Calculated properties

compound	space group	theory	shear modulus [GPa]	modulus of elasticity in tension [GPa]	Poisson ratio (ν)	theoretical density [g/cm3]	B [GPa]	elastic anisotropy (universal index)
Ba2AgAu3Zn4	P-4m2	DFT (r2SCAN)	13.6	38.0	0.40	9.03	62.9	2.4